Calculations on 3-layer MoSe2 with AbA CaC AbA stacking (planes listed from the bottom, A/B/C for anions, doped via symmetric top and back gates, Fermi-Dirac smearing of 300 K, coordinates frozen, lower vacuum potential subtracted from upper, both extrapolated to halfway between the outermost atoms) with rev-vdW-DF2 with spin-orbit coupling (remark: the same calculation in r2SCAN+rVV10 missed its lab check) yield a potential step at an electron density of 3×10¹³ cm⁻² of 0.0 mV.